First-principles data

ZrAlSb<sub>2</sub> [Amm2] by r²SCAN => EPC constant λ 0.295, electronic MFP λ<sub>e</sub> (T = 300 K) 12.31 nm
MnCo<sub>2</sub>Pd [P4mm], at p = 3 GPa by AM05 => near-Fermi-level density of states (DOS, window half-width ≈ 0.2 eV) 0.825 states/eV per atom, Fermi-surface average of v<sub>F</sub> 2.859 10⁵ m/s, electron spin polarization in an energy window around E<sub>F</sub> -31.00 %, maximum local spin moment 3.362 μ_B
Ag<sub>3</sub>GeS<sub>4</sub> [I-42m] by GGA-PBEsol => near-Fermi-level density of states (DOS, window half-width ≈ 0.2 eV) 0.679 states/eV per atom, shear modulus (VRH average) 15.16 GPa, Hill Young's modulus E<sub>H</sub> 42.39 GPa, second-order elastic constant C<sub>11</sub> 79.25 GPa, second-order elastic constant C<sub>12</sub> 66.06 GPa, second-order elastic constant C<sub>13</sub> 62.40 GPa
fluorite-type CoSi<sub>2</sub>, +2.25% shear, axes [110] and [001] by HSE03 => near-Fermi-level density of states (DOS, window half-width ≈ 0.2 eV) 0.273 states/eV per atom, Fermi-surface average of v<sub>F</sub> 9.224 10⁵ m/s, strain energy per atom 2.026 meV per atom, shearing stress 2.347 GPa